## Ti6SiAs2 in P-62m
DFT-r2SCAN results
L* value: 77
CIELAB a*: 11
b* coordinate in CIELAB colour space: 10
CIELAB chroma C*: 15

## La2FeCoSi2 in P-4m2
DFT-r2SCAN results
L* value: 71
CIELAB a*: 8
b* coordinate in CIELAB colour space: -2
CIELAB chroma C*: 8